DFT results

Sc6Te5 in C2/m | DFT-r2SCAN | mean separation ⟨d⟩ between tellurium and its 6 closest neighbors: 2.959 Å
Sc3Ag3Te2Se4 in C2/m | DFT-r2SCAN | mean separation ⟨d⟩ between tellurium and its 6 closest neighbors: 2.954 Å | mean separation ⟨d⟩ between selenium and its 6 closest neighbors: 2.826 Å